Simulation summary

| Compound | Space group | Functional | Result | expt. |
|---|---|---|---|---|
| VMnPd14 | P4/mmm, no. 123 | DFT-r2SCAN | magnetization M 0.3 μ_B/atom | - |
| Ba2Co2F11 | P3_2, no. 145 | r²SCAN+U | saturation magnetisation μ_0M_s 0.050 T | - |
| IrPtZn5 | P4/mmm, no. 123 | DFT-r2SCAN | DOS at the Fermi level 0.28 per eV per atom | - |
| spessartine (Mn3Al2Si3O12) | - | r²SCAN+U | distance to the convex hull 0.0 meV/atom; calculated density 4.19 g/cm³ | density 4.19 g/cm³ (spessartine garnet) |